{"compound": "triclinic C13H11ClO4", "space_group": "P-1", "method": "r2SCAN+rVV10", "electron density of states mass [m_e]": 3.2, "effective density of conduction states at 300 K [per cm³]": 1.5e+20, "distance to the next conduction band [eV]": 0.03, "hole mass [m_e]": 5.9, "hole density of states mass [m_e]": 8.1, "effective density of valence states at 300 K [per cm³]": 5.8e+20}
{"compound": "monoclinic La2AgAl2", "space_group": "C2/m", "method": "DFT-r2SCAN", "volume [Å³/atom]": 26}
{"compound": "monoclinic Sr2Pd6CuGe", "space_group": "C2/m", "method": "DFT-r2SCAN", "reflectance (450 nm) [%]": 54, "reflectance (550 nm) [%]": 56, "reflectance (633 nm) [%]": 55, "reflectance (650 nm) [%]": 55}
{"compound": "tetragonal Pd2NbIn", "space_group": "P4/mmm", "method": "DFT-r2SCAN", "wavelength (dip in reflectance) [nm]": 480, "reflectance (dip in reflectance) [%]": 46}
{"compound": "monoclinic CaBe(PO4)F", "space_group": "P21/c", "method": "r2SCAN shifted to the HSE06 gap", "refractive index at long wavelengths": 1.59, "electronic permittivity": 2.52, "refractive index at 589 nm": 1.60, "birefringence at long wavelengths": 0.009, "birefringence at 589 nm": 0.010, "Abbe number": 91, "experiment": "refractive index 1.578 (herderite, at 589 nm, middle principal value)"}
{"compound": "monoclinic V8Mn2Co", "space_group": "C2/m", "method": "DFT-r2SCAN", "site moments (Mn) [μB]": 0.18, "site moments (Co) [μB]": 1.13}
{"compound": "double perovskite Sm2NiMnO6", "method": "r2SCAN+U", "electron density of states mass [m_e]": 2.2, "effective density of conduction states at 300 K [per cm³]": 8.2e+19, "distance to the next conduction band of its spin [eV]": 0.00, "distance to the conduction bottom of the other spin [eV]": 0.90, "hole mass [m_e]": 1.5, "hole density of states mass [m_e]": 1.7}
{"compound": "Bi6ZnO8(SO4)2", "space_group": "C2", "method": "DFT-r2SCAN", "nearest neighbours (S–O) [Å]": 1.46, "nearest neighbours (Zn–O) [Å]": 1.87, "nearest neighbours (Bi–O) [Å]": 2.13}